{"formula": "Ti2MoAl3", "sg": "P2/m", "xc": "r²SCAN+D3(BJ)", "mean density of states in a window of roughly ±0.4 eV centred on E_F [states/eV per atom]": 0.581}
{"formula": "BaSrLa2Pt8", "sg": "Immm", "xc": "PBEsol", "mean density of states in a window of roughly ±0.4 eV centred on E_F [states/eV per atom]": 0.653, "G_H [GPa]": 25.33, "aggregate Young's modulus Y (VRH) [GPa]": 70.01, "polycrystalline Poisson's ratio ν (Hill average)": 0.382, "polycrystalline longitudinal sound velocity [km s⁻¹]": 3.293, "v_t (polycrystal) [km s⁻¹]": 1.439}
{"formula": "lautite (CuAsS)", "xc": "PBEsol", "mean density of states in a window of roughly ±0.4 eV centred on E_F [states/eV per atom]": 0.107}
{"formula": "TaIr5", "sg": "P2/m", "xc": "OFR2", "mean density of states in a window of roughly ±0.4 eV centred on E_F [states/eV per atom]": 0.676}
{"formula": "TaTiRu10", "sg": "Imm2", "xc": "HSE06", "mean density of states in a window of roughly ±0.4 eV centred on E_F [states/eV per atom]": 0.820}
{"formula": "LaGe", "sg": "P21/m", "xc": "PBEsol", "mean density of states in a window of roughly ±0.4 eV centred on E_F [states/eV per atom]": 0.804, "frequency of the highest optical mode at Γ in the computed cell [cm-1]": 177.9}
{"formula": "La4Ru4Si3Ge", "sg": "I4mm", "xc": "r²SCAN", "mean density of states in a window of roughly ±0.4 eV centred on E_F [states/eV per atom]": 0.655}
{"formula": "GaBi", "sg": "P4/nmm", "xc": "sX-LDA", "remark": "doubtful", "mean density of states in a window of roughly ±0.4 eV centred on E_F [states/eV per atom]": 0.244}
{"formula": "ScZrSiGeAs2", "sg": "Pmm2", "xc": "r²SCAN-L", "mean density of states in a window of roughly ±0.4 eV centred on E_F [states/eV per atom]": 0.534, "energy of mixing ΔE_mix (reference states: ScZrGe2As2 and ScZrSi2As2, both in space group P4mm) [meV per atom]": 4.533}
{"formula": "ZrVC", "sg": "I-42d", "xc": "mBEEF", "mean density of states in a window of roughly ±0.4 eV centred on E_F [states/eV per atom]": 0.614}
{"formula": "TaNb2Cu6In3", "sg": "Cmmm", "xc": "optB88-vdW", "mean density of states in a window of roughly ±0.4 eV centred on E_F [states/eV per atom]": 0.490}
{"formula": "Nb2WB6", "sg": "R-3m", "xc": "HSE06", "mean density of states in a window of roughly ±0.4 eV centred on E_F [states/eV per atom]": 0.326, "G_H [GPa]": 191.0, "aggregate Young's modulus Y (VRH) [GPa]": 475.9, "frequency of the highest optical mode at Γ in the computed cell [cm-1]": 861.5, "polycrystalline Poisson's ratio ν (Hill average)": 0.246, "polycrystalline longitudinal sound velocity [km s⁻¹]": 7.963}
{"formula": "Cu3PdNi4", "sg": "R-3m", "xc": "PBEsol", "mean density of states in a window of roughly ±0.4 eV centred on E_F [states/eV per atom]": 1.255, "near-E_F spin polarization [%]": -36.83, "G_H [GPa]": 79.29, "aggregate Young's modulus Y (VRH) [GPa]": 210.2, "elastic modulus C11 [GPa]": 339.4, "elastic modulus C12 [GPa]": 146.9}
{"formula": "InSb-IV", "sg": "Cmcm", "case": "+1.2% uniaxial deformation along [100]", "xc": "HSE06", "mean density of states in a window of roughly ±0.4 eV centred on E_F [states/eV per atom]": 0.304}
{"formula": "Ge3Bi2Se2Te4", "sg": "R3m", "xc": "LDA", "mean density of states in a window of roughly ±0.4 eV centred on E_F [states/eV per atom]": 0.225}
{"formula": "IrRhPt10", "sg": "I4/mmm", "case": "-1.5% biaxial strain parallel to (001)", "xc": "r²SCAN", "mean density of states in a window of roughly ±0.4 eV centred on E_F [states/eV per atom]": 1.413, "E_strained − E_unstrained [meV per atom]": 7.170, "mean in-plane normal stress in the tension-positive convention [GPa]": -5.298}
{"formula": "Sc6InGa2S3", "sg": "C2/m", "xc": "vdW-DF3-opt2", "mean density of states in a window of roughly ±0.4 eV centred on E_F [states/eV per atom]": 0.470}
{"formula": "TaPt2S3Te3", "sg": "Cm", "xc": "HSE06+D3(BJ)", "mean density of states in a window of roughly ±0.4 eV centred on E_F [states/eV per atom]": 0.298}
{"formula": "ZrNb5C6", "sg": "P4/mmm", "xc": "HSE06", "mean density of states in a window of roughly ±0.4 eV centred on E_F [states/eV per atom]": 0.290}
{"formula": "Nb2MoRu9", "sg": "P-3m1", "xc": "r²SCAN+rVV10", "mean density of states in a window of roughly ±0.4 eV centred on E_F [states/eV per atom]": 1.001, "energy of mixing ΔE_mix (reference states: NbRu3 and MoRu3, both in space group Pm-3m) [meV per atom]": -1.914}
{"formula": "Zr3TaC", "sg": "Pm-3m", "xc": "r²SCAN", "mean density of states in a window of roughly ±0.4 eV centred on E_F [states/eV per atom]": 0.919}
{"formula": "Si4As7N", "sg": "R3", "xc": "r²SCAN+rVV10", "mean density of states in a window of roughly ±0.4 eV centred on E_F [states/eV per atom]": 0.158}
{"formula": "Hf2PdSi2", "sg": "Immm", "xc": "HSE06", "mean density of states in a window of roughly ±0.4 eV centred on E_F [states/eV per atom]": 0.408}
{"formula": "TiMo3S4Te4", "sg": "P3m1", "case": "+0.5% uniaxial strain along [11-20]", "xc": "r²SCAN", "mean density of states in a window of roughly ±0.4 eV centred on E_F [states/eV per atom]": 0.320}
{"formula": "AlB2", "sg": "P6/mmm", "xc": "HSE06", "mean density of states in a window of roughly ±0.4 eV centred on E_F [states/eV per atom]": 0.110}
{"formula": "Sb6GaP4As3", "sg": "R3m", "case": "using the In6GaP4As3 cell parameters", "xc": "PBEsol", "mean density of states in a window of roughly ±0.4 eV centred on E_F [states/eV per atom]": 0.509}
{"formula": "W2Ti2S7Se", "sg": "P3m1", "case": "+3% biaxial strain in the (0001) plane, other dimensions held", "xc": "HSE06+D3(BJ)", "mean density of states in a window of roughly ±0.4 eV centred on E_F [states/eV per atom]": 0.200, "E_strained − E_unstrained [meV per atom]": 26.67, "mean in-plane normal stress in the tension-positive convention [GPa]": 7.619}
{"formula": "TaNb2C2", "sg": "C2/m", "xc": "PBEsol", "mean density of states in a window of roughly ±0.4 eV centred on E_F [states/eV per atom]": 0.399}
{"formula": "Hf2V", "sg": "P4/nmm", "xc": "r²SCAN", "mean density of states in a window of roughly ±0.4 eV centred on E_F [states/eV per atom]": 1.185, "frequency of the highest optical mode at Γ in the computed cell [cm-1]": 274.2}
{"formula": "BaSrPd2Si2Ge4", "sg": "Amm2", "xc": "TPSS", "mean density of states in a window of roughly ±0.4 eV centred on E_F [states/eV per atom]": 0.353}
{"formula": "Sc2PdPtZn", "sg": "Cm", "xc": "AM05", "mean density of states in a window of roughly ±0.4 eV centred on E_F [states/eV per atom]": 0.666}
{"formula": "ScW5", "sg": "P2/m", "xc": "HSE06", "mean density of states in a window of roughly ±0.4 eV centred on E_F [states/eV per atom]": 0.554}